* near-interface V_As in a pseudomorphic Al0.25Ga0.75As/GaAs(001) heterostructure, GaAs side of interface 1, depth 9.2 Å, 4 Ga first neighbours: HSE06 hybrid DFT (remark: one site in one model; one charge is only metastable; this method missed its lab check) +2/+1 CTL relative to the Al0.25Ga0.75As VBM -0.09 eV, E_CBM(Al0.25Ga0.75As) − ε(+2/+1) 1.66 eV
* the reaction SiHCl3* → SiCl3* + H* on Ru/Si-terminated CsCl-type RuSi(110) precovered with 2.1 tmm per nm², 0.97 nm² cell, tmm: trimethylenemethane: rev-vdW-DF2 (remark: a lower path may have been missed) Si-H separation at the saddle point for the dissociating bond 1.57 Å, absolute value of the transition-state imaginary frequency, frozen slab 78 cm^-1, net atomic Bader charges summed over the adsorbate in the transition state -0.10 e, ΔZPE‡ (forward) -0.03 eV
* bilayer of H-MoSTe (S-Mo-Te from the bottom) sliding from AbA BaB to AbA CbC stacking, stacking notation starts at the bottom, capitals mark anions: rev-vdW-DF2 (remark: not checked against measurements) lattice constant (fixed at the monolayer value) 3.342 Å
* Si2Cl6 on an initially clean (110) surface of In0.5Ga0.5As, coverage 0.69 per nm², reacted: split into Si2Cl5 (on As) and Cl (on Ga), 1 Si-Cl bond opened: RPBE-D3//r2SCAN+rVV10 (remark: the same calculation in r2SCAN+rVV10 missed its lab check; the alloy is an ordered stand-in; other products may be lower) reactive adsorption energy relative to the gas-phase molecule (negative = exothermic) -1.26 eV
* the reaction CHC(C)CHCHC* → CHCCHCHC* + C* on Al-terminated Ni2Al3(10-11): rev-vdW-DF2 C···C distance in the TS, breaking bond 2.02 Å, absolute value of the transition-state imaginary frequency, frozen slab 303 cm^-1, net atomic Bader charges summed over the adsorbate in the transition state -6.23 e, ΔZPE‡ (forward) -0.07 eV
* α-cristobalite SiO2(101) with 4.9 single silanols per nm², reaction O-Co(EtCp)* + H2O → O-Co(OH)* + EtCpH (co-reactant's ligand exchange; following O-H* + Co(EtCp)2 → O-Co(EtCp)* + EtCpH; the grafted Co is bonded to one O and one OH of the surface), 1.63 nm² cell: RPBE//r2SCAN+rVV10 (remark: r2SCAN+rVV10 missed its lab check on barriers; a spin crossing wasn't calculated; its electronic state is in doubt) Ea (relative to the adsorbed state) 1.19 eV, overall reaction barrier, maximum energy rise from any state to a subsequent state, including product desorption 1.19 eV
* amorphous In-Ga-Zn oxide (In:Ga:Zn = 3:1:1), Zn atom (neighbours O at 1.89, 1.95, 2.02 and 2.06 Å; nearest metal In at 3.03 Å; 2.35 Å from the defect) at interstitial H (charge +1; as a hydroxyl; nearest metals Zn at 2.4 Å, Zn at 2.4 Å, In at 2.7 Å, In at 2.9 Å and Ga at 3.0 Å): r2SCAN meta-GGA (remark: not checked against measurements; a learned potential made the glass; without the cell's charged background, about 0.2 eV higher per unit of positive charge; with the core hole its sign may differ) ΔEB(Zn 1s, initial state) with respect to the pristine-film Zn average 0.26 eV, initial-state Zn 1s core-level shift (CLS) from the same atom's binding energy in the pristine structure 0.41 eV
* pristine AlN(10-10), ordered monolayer of the thiol C11H24S (R-SH → RS* + H*, R = undecyl, H* on a surface anion), packing density 3.24 molecules/nm², 1 per supercell: r2SCAN+rVV10 on rev-vdW-DF2 geometries (remark: this kind of calculation missed its lab check; such changes were mostly too negative) work function change upon coating (vacuum level shift, no band bending) -0.83 eV
* reaction Mo(C6H6)2* → Mo(cyclo[CCHCHCHCHCH])(C6H6)* + H* on Mo(111): harmonic transition-state theory on RPBE//rev-vdW-DF2 (remark: an adsorbate's ring lies on the surface, and has nearly left its metal) log10 of the backward rate constant in site⁻¹ s⁻¹ at 300 °C and unit coverages -18.0
* reaction HfCl* + H* → Hf* + HCl* on Hf/N-terminated HfN(100): harmonic transition-state theory on rev-vdW-DF2 (remark: this method missed its lab check on barriers; freeing the products takes more than this barrier; a lower minimum lies just before the saddle; only an estimate, as no saddle converged; a reactant or product has no intact minimum) common logarithm of the rate constant of the forward reaction in s⁻¹ per site, at 200 °C and unit coverages -19.8, common logarithm of the rate constant of the forward reaction in s⁻¹ per site, at 300 °C and unit coverages -13.7, common logarithm of the rate constant of the forward reaction in s⁻¹ per site, at 400 °C and unit coverages -9.4
* fourth transition state in the aqueous cleavage of the Si-N bond of Si(NH2)2(OH)-NHSiH3 (a cluster model of silicon nitride) by water, 6 further explicit waters, in pure water, associative path; at this point: H transfer: B3LYP-D4/C-PCM distance between the central Si and the leaving N 1.884 Å, magnitude of the imaginary frequency ν‡ 933 cm^-1
* amorphous InGaZnO4 of low density (4.75 g/cm³), Zn atom (with a share of the trapped electrons; neighbours O at 1.97, 2.06 and 2.10 Å; nearest metal Ga at 2.45 Å; 2.72 Å from the defect) at interstitial H (charge -1; as a hydroxyl; nearest metals Zn at 2.6 Å, Zn at 2.7 Å, In at 3.0 Å, Ga at 3.5 Å and In at 3.8 Å): LAK ΔSCF on r2SCAN geometries (remark: not checked against measurements; a learned potential made the glass; the structure isn't a minimum in HSE06; metals trap two of the electrons, and in HSE06 such forms are almost never as stable as charge +1; includes a lasting rearrangement of the glass; without the cell's charged background, about 0.2 eV higher per unit of positive charge) Zn 2p core-level binding energy shift relative to the Zn average in the defect-free film -0.04 eV
* AlAs (F-43m) with 6.25% of the As atoms replaced by Ge (1.4×10²¹ cm⁻³), regularly spaced neutral dopants, constrained to the pristine r2SCAN cell, no SO coupling: r2SCAN meta-GGA (remark: not checked against measurements) theoretical band gap Eg of the undoped host 1.807 eV
* amorphous SiO2 on amorphous InGaZnO4 (model 2), O atom (bonded to 1 N at 1.45 Å, 1 Ga at 1.97 Å and 1 In at 2.13 Å; bonded to the added N; 1.6 Å into the amorphous InGaZnO4 from the interface) at an O vacancy with added N (charge +1; 2.2 Å into the amorphous InGaZnO4 from the interface) in a stack: HSE06 hybrid DFT (remark: one small model of the interface; includes a wider rearrangement of the stack; atoms move off their sites) IAO atomic charge of oxygen in the electronic ground state -0.54 e
* clean GaN(10-10) surface, surface Ga atom (bonded to 3 N, and to O of the adsorbate; level with the adsorbate-free surface's top heavy atom) beside intact adsorbed CoCp(CO)2, adsorption density 1.01 nm⁻²: r2SCAN ΔSCF on r2SCAN+rVV10 geometries (remark: its lab check passed, but had no case like this) ΔBE(Ga 2p3/2) vs. the substrate peak 0.50 eV, Ga 2p3/2 XPS shift due to initial-state effects, measured from the substrate's own peak 0.34 eV, core-hole screening contribution to the Ga 2p3/2 BE shift relative to the substrate signal 0.16 eV
* Ge (#227), periodically ordered alloy containing 1 In_Ge per 16 Ge lattice sites, Ge15In (F-43m), uncharged cell, stretched in the [111] direction with all other strains free to relax: DFT (PBEsol) (remark: not checked against measurements; earlier instabilities weren't tested) theoretical tensile strength, taken at the first true-stress peak 11.8 GPa, engineering tensile strain at peak stress 17.5 %, ideal tensile strength change (σ_alloy − σ_host)/σ_host -13.2 %